r2SCAN on HSE06 geometries run on rutile SnO2 (P4_2/mnm), (Nb_{Sn} + Zn_{Sn}) complex, charge +1, spin 1, about C1 symmetry, nucleus: O with 2 Sn at 2.15 to 2.17 Å and 1 Zn at 2.32 Å, with the most spin finished: quadrupole coupling eQVzz/h of ¹⁷O = -12.4 MHz, net spin on the atom (in its Voronoi cell) = 0.844 electrons
r2SCAN on HSE06 geometries run on baddeleyite (ZrO2), Cr_{Zr}, charge -2, spin 2, about C1 symmetry, nucleus: O with 1 Cr at 2.00 Å and 2 Zr at 2.00 to 2.10 Å, 2.0 Å from the atom with the most spin finished: quadrupole coupling eQVzz/h of ¹⁷O = -0.69 MHz, net spin on the atom (in its Voronoi cell) = 0.025 electrons
r2SCAN on HSE06 geometries run on alpha-Al2O3 (R-3c), Ge on Al's site next to Zr on Al's site, charge +1, spin 1/2, about C3 symmetry, nucleus: O with 1 Ge at 1.82 Å and 3 Al at 1.88 to 2.06 Å, 1.82 Å from the atom with the most spin, mean of 3 alike (remark: this charge is never the stable one) finished: quadrupole coupling eQVzz/h of ¹⁷O = -3.95 MHz, net spin on the atom (in its Voronoi cell) = 0.051 electrons
r2SCAN on HSE06 geometries run on ordered Hf0.5Zr0.5O2 (Pc), (Sr_{Hf} + V_{O}) complex, polar orthorhombic phase, Hf and Zr in alternate (001) planes, charge +1, spin 1/2, on the O site with 2 Hf and 1 Zr at a mean 2.11 Å, about C1 symmetry, nucleus: O with 2 Hf at 2.11 to 2.18 Å, 1 O at 2.20 Å and 1 Zr at 2.21 Å, 2.2 Å from the atom with the most spin (remark: this charge is never the stable one) finished: quadrupole coupling eQVzz/h of ¹⁷O = -6.97 MHz, net spin on the atom (in its Voronoi cell) = 0.466 electrons
r2SCAN on HSE06 geometries run on rutile TiO2, Cr_{Ti}, charge +1, spin 1/2, about C1 symmetry, nucleus: O with 1 Cr at 1.84 Å and 2 Ti at 2.00 to 2.07 Å, 1.84 Å from the atom with the most spin finished: quadrupole coupling eQVzz/h of ¹⁷O = -2.91 MHz, net spin on the atom (in its Voronoi cell) = -0.002 electrons
r2SCAN on HSE06 geometries run on baddeleyite-type HfO2, (Si_{Hf} + Sn_{Hf}) complex, charge -1, spin 1/2, about C1 symmetry, nucleus: O with 3 Hf at 2.14 to 2.27 Å and 1 Sn at 2.33 Å, 2.33 Å from the atom with the most spin (remark: this charge is never the stable one) finished: quadrupole coupling eQVzz/h of ¹⁷O = 1.12 MHz, net spin on the atom (in its Voronoi cell) = 0.101 electrons
HSE06 run on hexagonal La2O3, (F_{O} + N_{O}) complex, charge -1, spin 1/2, on the O site with 6 La at a mean 2.73 Å and the O site with 4 La at a mean 2.39 Å, about Cs symmetry, nucleus: O with 4 La at 2.32 to 2.46 Å, 2.46 Å from the atom with the most spin, mean of 2 alike (remark: this charge is never the stable one; the defect's images may have set the spin's place; the sign means little, as η is near 1) finished: quadrupole coupling eQVzz/h of ¹⁷O = 1.04 MHz, field-gradient asymmetry η = 0.96
r2SCAN on HSE06 geometries run on rutile GeO2 (P42/mnm), As on Ge's site, charge 0, spin 1/2, about D2h symmetry, nucleus: O with 3 Ge at 1.88 to 1.89 Å, 4.35 Å from the atom with the most spin, mean of 2 alike (remark: this charge is never the stable one) finished: quadrupole coupling eQVzz/h of ¹⁷O = 7.80 MHz, net spin on the atom (in its Voronoi cell) = 0.012 electrons
r2SCAN on HSE06 geometries run on beta-Ga2O3 (C2/m), Be on Ga's site next to interstitial Li, charge +1, spin 1/2, on the Ga site with 4 O at a mean 1.84 Å, about Cs symmetry, nucleus: O with 1 Be at 1.56 Å and 2 Ga at 1.83 to 1.94 Å, 2.93 Å from the atom with the most spin, mean of 2 alike finished: quadrupole coupling eQVzz/h of ¹⁷O = 4.75 MHz, net spin on the atom (in its Voronoi cell) = 0.043 electrons
r2SCAN on HSE06 geometries run on α-quartz SiO2 (P3_221), (C_{Si} + K_{i}) complex, charge 0, spin 1/2, about C1 symmetry, nucleus: O with 1 C at 1.37 Å, 1 Si at 1.64 Å and 1 K at 2.48 Å, 1.37 Å from the atom with the most spin finished: quadrupole coupling eQVzz/h of ¹⁷O = -9.10 MHz, net spin on the atom (in its Voronoi cell) = 0.085 electrons
r2SCAN on HSE06 geometries run on ZrSiO4 (I4_1/amd), (La_{Zr} + La_{Zr}) complex, charge -1, spin 1/2, about Cs symmetry, nucleus: O with 1 Si at 1.60 Å and 2 La at 2.32 to 2.38 Å, 2.9 Å from the atom with the most spin finished: quadrupole coupling eQVzz/h of ¹⁷O = 2.43 MHz, net spin on the atom (in its Voronoi cell) = 0.136 electrons
PBEsol on HSE06 geometries run on HfSiO4 (I4_1/amd), Co_{Hf}, charge 0, spin 5/2, about Cs symmetry, nucleus: O with 1 Si at 1.63 Å, 1 Co at 1.98 Å and 1 Hf at 2.23 Å, 1.98 Å from the atom with the most spin (remark: the sign means little, as η is near 1) finished: quadrupole coupling eQVzz/h of ¹⁷O = -2.69 MHz
HSE06 run on periclase (MgO), (Li_{Mg} + N_{O}) complex, charge +1, spin 1/2, about C1 symmetry, nucleus: O with 6 Mg at 2.09 to 2.16 Å, 2.77 Å from the atom with the most spin (remark: this charge is never the stable one; the sign means little, as η is near 1) finished: quadrupole coupling eQVzz/h of ¹⁷O = -0.71 MHz, field-gradient asymmetry η = 0.91
r2SCAN on HSE06 geometries run on cubic Y2O3 (Ia-3), (F_{O} + Ge_{Y}) complex, charge -1, spin 1/2, on the Y site with 6 O at a mean 2.28 Å, about C1 symmetry, nucleus: O with 1 Ge at 1.89 Å and 3 Y at 2.25 to 2.40 Å, 1.89 Å from the atom with the most spin finished: quadrupole coupling eQVzz/h of ¹⁷O = -2.86 MHz, net spin on the atom (in its Voronoi cell) = 0.052 electrons
HSE06 run on cubic In2O3, (Ga_{In} + Mo_{In}) complex, charge +1, spin 1, on the In site with 6 O at a mean 2.18 Å and the In site with 6 O at a mean 2.19 Å, about C1 symmetry, nucleus: O with 1 Mo at 2.00 Å, 1 Ga at 2.24 Å and 2 In at 2.24 to 2.27 Å, 2.0 Å from the atom with the most spin (remark: the sign means little, as η is near 1) finished: quadrupole coupling eQVzz/h of ¹⁷O = 2.63 MHz, field-gradient asymmetry η = 0.97
r2SCAN on HSE06 geometries run on wurtzite ZnO (P63mc), Te on O's site, charge +1, spin 1/2, about C1 symmetry, nucleus: O with 4 Zn at 1.95 to 1.99 Å, 3.42 Å from the atom with the most spin finished: quadrupole coupling eQVzz/h of ¹⁷O = -1.04 MHz, net spin on the atom (in its Voronoi cell) = 0.039 electrons